According to r2SCAN+rVV10, a free-standing (101) slab of polar orthorhombic (Pca21) HfO2 with 8 cation layers (polar axis ∥ c, double-sided H2O adsorption at 3 per 36 Å² per face) (remark: not checked against measurements; it may have no barrier to the lower form; only metastable) has a cation layer 1–2 spacing change vs. bulk (layer 1 at the positive polar face) of -9.7 %, a cation layer 2–3 spacing change vs. bulk (layer 1 at the positive polar face) of 2.7 %, a cation layer 3–4 spacing change vs. bulk (layer 1 at the positive polar face) of 1.0 %, a cation layer 4–5 spacing change vs. bulk (layer 1 at the positive polar face) of 1.0 %, a cation layer 5–6 spacing change vs. bulk (layer 1 at the positive polar face) of 1.9 % and a cation layer 6–7 spacing change vs. bulk (layer 1 at the positive polar face) of 1.0 %.
At the r2SCAN+rVV10 level, a vacuum-separated Hf0.5Zr0.5O2 (100) slab containing 6 cation layers and constructed from the monoclinic structure (space group P21/c) (alternating Hf and Zr planes, 1 O per surface per 27 Å² cell replaced by 2 F each) (remark: not checked against measurements) shows an interlayer relaxation between cation layers 1 and 2 relative to the bulk (numbered from the surface, averaged over both faces) of 1.1 %, an interlayer relaxation between cation layers 2 and 3 relative to the bulk (numbered from the surface, averaged over both faces) of 0.2 % and an interlayer relaxation between cation layers 3 and 4 relative to the bulk (numbered from the surface, averaged over both faces) of -0.1 %.